{"compound": "Ca2S3O3", "space_group": "C2", "method": "r2SCAN", "remark": "doubtful: the cell and its end members may not have kept one structure", "energy of mixing from CaO3 and CaS3 in the Aea2 structure [meV/atom]": -200.7}